Computed values

Task: estimate the HSEsol+SOC result for CsIn2 [Imma].
Answer: computed band gap 0.00 eV

Task: estimate the DFT-PBEsol result for W$_{4}$Ni$_{3}$ intermetallic [P6/mmm].
Answer: computed band gap 0.00 eV